Computed values

PBEsol run on CdZn2SeTe2 (P3m1) finished: second-order elastic constant C44 = 17.67 GPa, isotropic Poisson ratio (VRH) = 0.322, longitudinal sound velocity v_l (polycrystalline) = 3.653 km s⁻¹, transverse sound velocity v_t of the polycrystalline aggregate = 1.873 km s⁻¹, elastic-constant Debye temperature T_D = 205.6 K
MACE-MPA-0 (machine-learned potential) run on CdSn₃Se₄ (R3̄m, rhombohedral), R3m ordering, 25% unlike pairs finished: second-order elastic constant C44 = 22.71 GPa, maximum zone-centre vibrational frequency of the computational cell = 152.0 cm-1, energy relative to the R3̄m ordering = 0.189 meV per atom, isotropic Poisson ratio (VRH) = 0.346, longitudinal sound velocity v_l (polycrystalline) = 3.426 km s⁻¹, transverse sound velocity v_t of the polycrystalline aggregate = 1.661 km s⁻¹
PET-OMAD-S (machine-learned potential) run on ZrScZn₄ (P6₃mc, hexagonal), in the unit cell of ScAgZn₄ finished: second-order elastic constant C44 = 52.46 GPa, isotropic Poisson ratio (VRH) = 0.294, longitudinal sound velocity v_l (polycrystalline) = 5.096 km s⁻¹, transverse sound velocity v_t of the polycrystalline aggregate = 2.754 km s⁻¹, elastic-constant Debye temperature T_D = 367.6 K
PET-MAD-S 1.6 (machine-learned potential) run on Ga₂AlB₂P₅ (R3m, rhombohedral) finished: second-order elastic constant C44 = 63.53 GPa, isotropic Poisson ratio (VRH) = 0.225, estimated Vickers hardness (empirical correlation) = 10.74 GPa, longitudinal sound velocity v_l (polycrystalline) = 7.664 km s⁻¹, transverse sound velocity v_t of the polycrystalline aggregate = 4.565 km s⁻¹, elastic-constant Debye temperature T_D = 588.7 K
r2SCAN run on CsGeSb (P63mc), on the lattice of CsSnSb finished: second-order elastic constant C44 = 11.12 GPa, isotropic Poisson ratio (VRH) = 0.179, longitudinal sound velocity v_l (polycrystalline) = 2.606 km s⁻¹, transverse sound velocity v_t of the polycrystalline aggregate = 1.630 km s⁻¹, elastic-constant Debye temperature T_D = 153.8 K
LDA run on CIN (P4/nmm, tetragonal) finished: second-order elastic constant C44 = 4.22 GPa
SevenNet-l3i5 (machine-learned potential) run on ScPt₆Bi (P4/mmm, tetragonal) finished: second-order elastic constant C44 = 57.74 GPa, isotropic Poisson ratio (VRH) = 0.387, longitudinal sound velocity v_l (polycrystalline) = 3.749 km s⁻¹, transverse sound velocity v_t of the polycrystalline aggregate = 1.610 km s⁻¹, elastic-constant Debye temperature T_D = 209.9 K
SevenNet-0 (machine-learned potential) run on PbMn2SeTe2 (P3m1) (remark: not the ground state) finished: second-order elastic constant C44 = 3.13 GPa, isotropic Poisson ratio (VRH) = 0.410, longitudinal sound velocity v_l (polycrystalline) = 2.925 km s⁻¹, transverse sound velocity v_t of the polycrystalline aggregate = 1.140 km s⁻¹, elastic-constant Debye temperature T_D = 119.3 K
rVV10 run on Hf₂WV₂Se₁₀ (P3̄m1, trigonal) finished: second-order elastic constant C44 = 14.80 GPa, isotropic Poisson ratio (VRH) = 0.255
SevenNet-0 (machine-learned potential) run on IrNi₆Cu (P4/mmm, tetragonal) finished: second-order elastic constant C44 = 106.8 GPa, isotropic Poisson ratio (VRH) = 0.361, longitudinal sound velocity v_l (polycrystalline) = 5.426 km s⁻¹, transverse sound velocity v_t of the polycrystalline aggregate = 2.531 km s⁻¹, elastic-constant Debye temperature T_D = 376.9 K
PET-OMat-S (machine-learned potential) run on Ga₅AlAs₄Sb₂ (P3m1, trigonal) finished: second-order elastic constant C44 = 27.15 GPa, isotropic Poisson ratio (VRH) = 0.248, estimated Vickers hardness (empirical correlation) = 4.907 GPa, longitudinal sound velocity v_l (polycrystalline) = 4.440 km s⁻¹, transverse sound velocity v_t of the polycrystalline aggregate = 2.569 km s⁻¹, elastic-constant Debye temperature T_D = 287.2 K
SevenNet-0 (machine-learned potential) run on V₄Fe₄Zn₃Cu (I4mm, tetragonal) finished: second-order elastic constant C44 = 40.18 GPa, isotropic Poisson ratio (VRH) = 0.400, longitudinal sound velocity v_l (polycrystalline) = 5.510 km s⁻¹, transverse sound velocity v_t of the polycrystalline aggregate = 2.250 km s⁻¹, elastic-constant Debye temperature T_D = 325.4 K
PET-OMAD-S (machine-learned potential) run on BeHgZn₂Se₄ (R3m, rhombohedral) finished: second-order elastic constant C44 = 18.08 GPa, isotropic Poisson ratio (VRH) = 0.335, longitudinal sound velocity v_l (polycrystalline) = 3.841 km s⁻¹, transverse sound velocity v_t of the polycrystalline aggregate = 1.912 km s⁻¹, elastic-constant Debye temperature T_D = 226.5 K
MACE-MPA-0 (machine-learned potential) run on PdAuAl₂ (P3̄m1, trigonal), in the unit cell of PdAuIn₂ finished: second-order elastic constant C44 = 1.16 GPa, isotropic Poisson ratio (VRH) = 0.340
MACE-MPA-0 (machine-learned potential) run on PbAl2ZrO6 (P4/mmm) finished: second-order elastic constant C44 = 125.1 GPa, isotropic Poisson ratio (VRH) = 0.233, longitudinal sound velocity v_l (polycrystalline) = 6.725 km s⁻¹, transverse sound velocity v_t of the polycrystalline aggregate = 3.969 km s⁻¹, elastic-constant Debye temperature T_D = 596.9 K
SevenNet-0 (machine-learned potential) run on RbPbBi (P63mc), on the lattice of RbSnBi finished: second-order elastic constant C44 = 6.38 GPa, isotropic Poisson ratio (VRH) = 0.330, longitudinal sound velocity v_l (polycrystalline) = 1.794 km s⁻¹, transverse sound velocity v_t of the polycrystalline aggregate = 0.904 km s⁻¹, elastic-constant Debye temperature T_D = 85.82 K
PET-MAD-S 1.6 (machine-learned potential) run on MgPd₅Cd₂ (I4/mmm, tetragonal), in the unit cell of MgPd₅Zn₂ finished: second-order elastic constant C44 = 116.2 GPa, isotropic Poisson ratio (VRH) = 0.377, longitudinal sound velocity v_l (polycrystalline) = 4.924 km s⁻¹, transverse sound velocity v_t of the polycrystalline aggregate = 2.188 km s⁻¹, elastic-constant Debye temperature T_D = 300.8 K
PET-OMat-S (machine-learned potential) run on Ce₂Pd₄CuGa₃ (P4̄m2, tetragonal) finished: second-order elastic constant C44 = 33.88 GPa, isotropic Poisson ratio (VRH) = 0.402
PET-MAD-S 1.6 (machine-learned potential) run on Nb4Ag3 (P6/mmm) finished: second-order elastic constant C44 = 14.55 GPa, isotropic Poisson ratio (VRH) = 0.393, longitudinal sound velocity v_l (polycrystalline) = 4.120 km s⁻¹, transverse sound velocity v_t of the polycrystalline aggregate = 1.730 km s⁻¹, elastic-constant Debye temperature T_D = 223.9 K
PBEsol run on Co₃Zn₄ (R3̄m, rhombohedral), in the unit cell of Ir₃Zn₄ (remark: doubtful: a control may not isolate what it is meant to, or may not be quite as described) finished: second-order elastic constant C44 = 8.65 GPa, largest atomic spin magnetic moment = 1.422 μB
MACE-MPA-0 (machine-learned potential) run on SrNiGa₆ (P4/mmm, tetragonal) finished: second-order elastic constant C44 = 32.03 GPa, isotropic Poisson ratio (VRH) = 0.272, longitudinal sound velocity v_l (polycrystalline) = 4.133 km s⁻¹, transverse sound velocity v_t of the polycrystalline aggregate = 2.315 km s⁻¹, elastic-constant Debye temperature T_D = 286.3 K
PET-MAD-S 1.6 (machine-learned potential) run on MgZn₂WN₄ (I4̄2m, tetragonal) finished: second-order elastic constant C44 = 91.57 GPa, isotropic Poisson ratio (VRH) = 0.294, longitudinal sound velocity v_l (polycrystalline) = 5.934 km s⁻¹, transverse sound velocity v_t of the polycrystalline aggregate = 3.205 km s⁻¹, elastic-constant Debye temperature T_D = 461.0 K
PET-OMat-S (machine-learned potential) run on AuNi2InSb (P3m1) finished: second-order elastic constant C44 = 35.54 GPa, isotropic Poisson ratio (VRH) = 0.358, longitudinal sound velocity v_l (polycrystalline) = 3.862 km s⁻¹, transverse sound velocity v_t of the polycrystalline aggregate = 1.817 km s⁻¹, elastic-constant Debye temperature T_D = 234.6 K
PET-OMAD-S (machine-learned potential) run on CsK5As2 (P3m1) finished: second-order elastic constant C44 = 6.14 GPa, isotropic Poisson ratio (VRH) = 0.271, longitudinal sound velocity v_l (polycrystalline) = 2.945 km s⁻¹, transverse sound velocity v_t of the polycrystalline aggregate = 1.651 km s⁻¹, elastic-constant Debye temperature T_D = 162.6 K
PET-OMat-S (machine-learned potential) run on Rh₄IrPtAl₆ (P4/mmm, tetragonal) finished: second-order elastic constant C44 = 103.2 GPa, isotropic Poisson ratio (VRH) = 0.357, longitudinal sound velocity v_l (polycrystalline) = 5.325 km s⁻¹, transverse sound velocity v_t of the polycrystalline aggregate = 2.509 km s⁻¹, elastic-constant Debye temperature T_D = 350.8 K
PET-OMAD-S (machine-learned potential) run on PtCd₈ (I4/mmm, tetragonal) (remark: doubtful: the cell is unstable against strain in DFT) finished: second-order elastic constant C44 = 11.30 GPa, isotropic Poisson ratio (VRH) = 0.424, longitudinal sound velocity v_l (polycrystalline) = 3.099 km s⁻¹, transverse sound velocity v_t of the polycrystalline aggregate = 1.124 km s⁻¹, elastic-constant Debye temperature T_D = 141.5 K
SevenNet-l3i5 (machine-learned potential) run on Al₄V₃C₆ (R3̄m, rhombohedral) finished: second-order elastic constant C44 = 115.1 GPa, isotropic Poisson ratio (VRH) = 0.281, longitudinal sound velocity v_l (polycrystalline) = 8.895 km s⁻¹, transverse sound velocity v_t of the polycrystalline aggregate = 4.908 km s⁻¹, elastic-constant Debye temperature T_D = 751.8 K
SevenNet-l3i5 (machine-learned potential) run on Au₂PdIn (I4/mmm, tetragonal) finished: second-order elastic constant C44 = 11.33 GPa, isotropic Poisson ratio (VRH) = 0.443
PET-MAD-S 1.6 (machine-learned potential) run on CsCd₄N₂As (P4/mmm, tetragonal) finished: second-order elastic constant C44 = 2.94 GPa, isotropic Poisson ratio (VRH) = 0.345
MACE-MPA-0 (machine-learned potential) run on CdTiN₂ (I4̄2d, tetragonal) finished: second-order elastic constant C44 = 64.27 GPa, isotropic Poisson ratio (VRH) = 0.350, longitudinal sound velocity v_l (polycrystalline) = 6.063 km s⁻¹, transverse sound velocity v_t of the polycrystalline aggregate = 2.915 km s⁻¹, elastic-constant Debye temperature T_D = 403.7 K
SevenNet-0 (machine-learned potential) run on Ti₅PbSi₂ (I4/mcm, tetragonal) finished: second-order elastic constant C44 = 34.42 GPa, isotropic Poisson ratio (VRH) = 0.326, longitudinal sound velocity v_l (polycrystalline) = 4.932 km s⁻¹, transverse sound velocity v_t of the polycrystalline aggregate = 2.508 km s⁻¹, elastic-constant Debye temperature T_D = 324.4 K
HSE06 run on LaNiO2 (P4/mmm) (remark: doubtful) finished: second-order elastic constant C44 = 38.33 GPa, largest atomic spin magnetic moment = 1.023 μB, isotropic Poisson ratio (VRH) = 0.308, longitudinal sound velocity v_l (polycrystalline) = 5.801 km s⁻¹, transverse sound velocity v_t of the polycrystalline aggregate = 3.058 km s⁻¹, elastic-constant Debye temperature T_D = 431.2 K